- Mn3FePd4 [P2/m], -1% biaxial strain in the (001) plane: DFT (PBEsol) longest distance from Pd to its first shell of neighbours 2.909 Å, strain normal to the (001) plane 0.730 %
- CoSb2MnO6 [C2/c]: r2SCAN meta-GGA net magnetic moment 0.60 μB/atom